Simulation summary

- Ti4SiC2S(11-20) (space group #187), film 7.7 angstroms in thickness: PBEsol surface energy σ 2.54 J/m²